Simulation summary

r²SCAN gives ZnCa2N2 (I4/mmm) a bulk modulus B0 of 88 GPa.
r²SCAN gives Mg3YSrLiN4 (Pc) a bulk modulus B0 of 107 GPa.
r²SCAN predicts that PtNiMo (Pmmn) has a bulk modulus B0 of 271 GPa.
r²SCAN+rVV10 gives Hf4CsN5 (R-3m) a bulk modulus B0 of 174 GPa.